Simulation summary

Compound; Symmetry; Method; Result
La4Pt3Au5; Pm; r2SCAN meta-GGA; maximum ρλ over the transport axes 30.2 ×10⁻¹⁶ Ω m²
NbPt5Zn4; P4/mmm, No. 123; r2SCAN meta-GGA; maximum ρλ over the transport axes 12.8 ×10⁻¹⁶ Ω m²
MgOs3B4; Cmcm, No. 63; r2SCAN meta-GGA; maximum ρλ over the transport axes 51.8 ×10⁻¹⁶ Ω m²
Ca4AuIn; P2_1/m, No. 11; r2SCAN meta-GGA; maximum ρλ over the transport axes 40.0 ×10⁻¹⁶ Ω m²
Ca2Rh5InSi2; P4/mbm; r2SCAN meta-GGA; maximum ρλ over the transport axes 46.9 ×10⁻¹⁶ Ω m²
Ba2CuZn; Amm2, No. 38; r2SCAN meta-GGA; maximum ρλ over the transport axes 28.8 ×10⁻¹⁶ Ω m²
Sc2Pt2Si3; Cmcm; r2SCAN meta-GGA; maximum ρλ over the transport axes 46.6 ×10⁻¹⁶ Ω m²
La2Pd4Al5; Fmmm, No. 69; r2SCAN meta-GGA; maximum ρλ over the transport axes 32.6 ×10⁻¹⁶ Ω m²
PtZn2; Immm, No. 71; r2SCAN meta-GGA; maximum ρλ over the transport axes 12.8 ×10⁻¹⁶ Ω m²
La2RhCuZn4; Amm2, No. 38; r2SCAN meta-GGA; maximum ρλ over the transport axes 27.7 ×10⁻¹⁶ Ω m²
Tb2RhSi3; P6_3/mmc, No. 194; r2SCAN meta-GGA; maximum ρλ over the transport axes 35.2 ×10⁻¹⁶ Ω m²
Pd3Pt3Zn; P6_3/m, No. 176; r2SCAN meta-GGA; "maximum ρλ over the transport axes 14.4 ×10⁻¹⁶ Ω m²; degree of spin polarization of the current 14 %"
ordered AgGa1.5Al0.5; C2/m, No. 12; r2SCAN meta-GGA; maximum ρλ over the transport axes 22.0 ×10⁻¹⁶ Ω m²
BaNi2Si; Pmmn; r2SCAN meta-GGA; maximum ρλ over the transport axes 89.8 ×10⁻¹⁶ Ω m²
Sc8As3NS3; R-3m, No. 166; r2SCAN meta-GGA; maximum ρλ over the transport axes 23.4 ×10⁻¹⁶ Ω m²
Mn6Ge2N; P-4m2, No. 115; r2SCAN meta-GGA; maximum ρλ over the transport axes 103 ×10⁻¹⁶ Ω m²